DFT results

Rb4BeAsP (R3m), on the lattice of Cs4BeAsP | HSE06 | calculated band gap: 1.1 eV
Au4Cu3Hg (I4/mmm) | HSE06 | calculated band gap: 0.0 eV
MgPd5Cd2 (I4/mmm) | r²SCAN+rVV10 | calculated band gap: 0.0 eV
WGe2 (I4/mmm), (110) in-plane biaxial strain of -1.2% | optB88-vdW | calculated band gap: 0.0 eV
Ti2CoCu (P4/mmm) | PBEsol+DMFT | calculated band gap: 0.0 eV
CdY2Cu2 (P4/mbm) | HSE03 | calculated band gap: 0.0 eV
Nb2Ni3Si4 (P-3m1) | HSE06 | calculated band gap: 0.0 eV
CdHg3S4 (R3m) | HSE06 | calculated band gap: 0.7 eV